Ge₃Si₅C₄ (space group Pm), at 15 GPa by LDA → volume 11.8 Å³ per atom